First-principles data

Calculations on BaMo3O3N2 in Pmna with DFT (r2SCAN) yield a magnetic moment of 0.00 μB/atom. Calculations on cobalt manganese oxide (Co3MnO6) in R3, #146 with DFT-PBE yield a magnetic moment of 0.10 μB/atom. With DFT (r2SCAN), we obtain for the Mn-Fe-Al compound MnFe4Al8 in I-42m, #121 a magnetic moment of 0.00 μB/atom. Calculations on potassium barium gadolinium selenide (KBa2GdSe4) in Cmcm, #63 with r²SCAN+rVV10 yield a magnetic moment of 0.00 μB/atom. Calculations on rubidium molybdenum sulfide (Rb2MoS3) in Cmcm, #63 with r²SCAN+rVV10 yield a magnetic moment of 0.00 μB/atom. Calculations on Y4Zr3O12 in P-1 with DFT-PBE yield a magnetic moment of 0.00 μB/atom. Calculations on the Zr-Cu-Sn compound Zr5CuSn3 in P63/mcm, #193 with DFT-PBEsol yield a magnetic moment of 0.00 μB/atom. With DFT (r2SCAN), we obtain for sodium strontium silver carbide (NaSrAgC4) in I4mm, #107 a magnetic moment of 0.00 μB/atom. Calculations on ThCr2Si2-type SrCo2Si2 in I4/mmm with DFT-PBEsol yield a magnetic moment of 0.00 μB/atom. With r²SCAN+U, we obtain for cobalt technetium oxide (CoTcO3) in R3c, #161 a magnetic moment of 0.00 μB/atom. Calculations on K3SbSe3 in R3m, #160 with hybrid DFT (HSE06) yield a magnetic moment of 0.00 μB/atom. Calculations on Lu2PtSn in Fm-3m with DFT-PBE yield a magnetic moment of 0.00 μB/atom. With HSEsol, we obtain for AlCuN4Si2 in I-4, #82 a magnetic moment of 0.00 μB/atom. With DFT-PBE, we obtain for the Tm-Hg compound TmHg in Pm-3m, #221 (remark: 4f moments left out) a magnetic moment of 0.00 μB/atom. Calculations on orthorhombic HfV2 in Imma, #74 with DFT-PBE yield a magnetic moment of 0.00 μB/atom. Calculations on Li2AuGa in F-43m with DFT (r2SCAN) yield a magnetic moment of 0.00 μB/atom. With DFT-PBE, we obtain for Co3Cl in I4/mmm a magnetic moment of 1.30 μB/atom. With DFT (r2SCAN), we obtain for calcium lanthanum titanium oxide (CaLa2TiO6) in P21/c, #14 a magnetic moment of 0.00 μB/atom. Calculations on vanadium boride (V2B) in I4/mcm, #140 with DFT-PBE yield a magnetic moment of 0.00 μB/atom. With DFT (r2SCAN), we obtain for rubidium sodium silver oxide (Rb2NaAg2O4) in Cmcm, #63 a magnetic moment of 0.00 μB/atom. With r²SCAN+U, we obtain for scandium vanadium oxide (Sc2V2O7) in C2/m, #12 (remark: the magnetic order is undecided) a magnetic moment of 0.18 μB/atom. Calculations on cerium ytterbium thorium oxide (CeYb3ThO5) in R3m, #160 with r²SCAN+U (remark: the magnetic order is undecided) yield a magnetic moment of 0.03 μB/atom. Calculations on Lu2S2ICl in P2/c with r²SCANh yield a magnetic moment of 0.00 μB/atom. With DFT (r2SCAN), we obtain for cobalt oxide (Co3O4) in Pmma, #51 a magnetic moment of 0.00 μB/atom.